Computed values

crystal & system & functional & remark & mean polar off-centring of titanium along the a axis [Å] & average b-axis polar displacement of titanium atoms [Å] & polar displacement parallel to c averaged over titanium sites [Å] \\
\hline
layered perovskite Sr5Ti4O13 (Ruddlesden-Popper type) with Ba occupying 4 of the Sr sites in every 2 formula units & lowest arrangement found, stress-free, space group Fmm2, the ideal Ruddlesden-Popper cell's axes a ≤ b & r²SCAN+rVV10 & not checked against measurements; functionals disagree on how polar it is; includes local shifts around the defects & 0.046 & 0.046 & 0.000 \\
P-substituted TiO2 (rutile phase, 4 P replacing Ti, 1 Ti vacancy, 16 f.u. cell) & most stable of the configurations tested, unstressed P1 structure, axes as in ideal rutile with a ≤ b & r²SCAN+rVV10 & not checked against measurements; the rutile cell can't hold a distortion that may lower it; undoped rutile TiO2 comes out much too soft; includes local shifts around the defects & 0.027 & 0.002 & 0.030 \\
perovskite SrTiO3 with 4 Ba for Sr in 8 formula units & one quasi-random cell, (111) film at 0% biaxial strain, space group Cc, pseudocubic axes a ≤ b ≤ c & r²SCAN+rVV10 & not checked against measurements; for one orientation of the dopants; omits the quantum motion that keeps real SrTiO3 non-polar; includes local shifts around the defects & 0.070 & 0.077 & 0.077 \\
perovskite-phase BaTiO3 with Sr occupying 4 of the Ba sites and Hf occupying 4 of the Ti sites in 8 formula units & P1, one SQS, σ_ij = 0, pseudocubic frame with a ≤ b ≤ c & DFT (LDA) & not checked against measurements; includes local shifts around the defects & 0.050 & 0.043 & 0.053 \\